Calculated properties

Calculations on a vanadium dopant on a Mo site in MoNi5 in F-43m, cubic (dopant: V, 12.5%) with MS-PBEl yield a density of states within about 0.4 eV of the Fermi level of 0.962 states/eV per atom.
With PBEsol+DMFT, we obtain for a film with its surfaces parallel to the (100) planes of CaPdNiP2 (thickness: approx. 8 Å) a calculated band gap of 0.00 eV.
Calculations on Ba2MgSn6 in P-3m1, trigonal with PET-MAD-S 1.6 (machine-learned potential) yield a formation energy of -0.47 eV per atom.
With SCAN+rVV10, we obtain for an In dopant on a Si site (In(Si)) in K2SiP2 in Ibam, orthorhombic (1 in every 6 substituted) (remark: doubtful: it includes the strain energy of another functional's geometry) a substitution energy of 1.32 eV.
With hybrid DFT (HSE06), we obtain for Y3Ag2In in P4/mmm, tetragonal a calculated band gap of 0.00 eV.
With DFT-PBEsol, we obtain for the (11-20) facet of CoPtNi3 in R3m, rhombohedral (7.7 Å slab) a net magnetic moment of 0.84 μB per atom.
With DFT-PBEsol, we obtain for Ba substituting for Sr (8-fold site) in Sr3PdP4 in Immm (1 in 12) a substitution energy of 0.01 eV.
Calculations on a (110) film of Pd8ZnIn2 (about 12 Å thick (on the ordered crystal's own axes), with Hg for the outermost In) with hybrid DFT (HSE06) yield a density of states within about 0.2 eV of the Fermi level of 0.250 states/eV per atom.
With rev-vdW-DF2, we obtain for ZrRu17 in P-6m2, hexagonal (dopants far apart) a density of states within about 0.4 eV of the Fermi level of 0.898 states/eV per atom.
With DFT (LDA), we obtain for the (11-20) facet of SrNiGe2 in R-3m, rhombohedral (8.0 Å slab) (remark: doubtful: it includes the strain energy of another functional's geometry) a surface energy of 1.08 J/m².
With DFT (r2SCAN), we obtain for a Si dopant on an As site (Si(As)) (site 5 of 5) in ordered InP0.125As0.875 in Pmm2, orthorhombic (1 in every 14 substituted) a lattice constant a of 4.269 Å, a lattice constant b of 8.600 Å, a lattice constant c of 12.24 Å, a mean distance from the doped site to its 4 nearest neighbours of 2.582 Å and a change in volume per atom of -0.187 %.
With DFT (r2SCAN), we obtain for the (110) facet of Mg2Rh in I4/mmm, tetragonal (11.2 Å slab) a work function of 4.11 eV.
With hybrid DFT (HSE06), we obtain for BaPd4B in Pnma, orthorhombic a calculated band gap of 0.00 eV.
Calculations on Ni substituting for Pt (site 2 of 4) in Zr2Pt9Sn in P4/mmm (1 in 18) with BEEF-vdW yield a density of states within about 0.4 eV of the Fermi level of 0.253 states/eV per atom.
Calculations on neutral antisite W on the Ti sublattice (W(Ti)) (14-fold site) in Ti2V5W5 in P3m1, trigonal (supercell of 36 atoms) with rSCAN yield a density of states within about 0.4 eV of the Fermi level of 1.072 states/eV per atom.
With vdW-DF-cx, we obtain for the (100) facet of Ca2Pd2Cu in Fdd2, orthorhombic (4.8 Å slab) (remark: doubtful: it includes the strain energy of another functional's geometry) a surface energy of 1.35 J/m².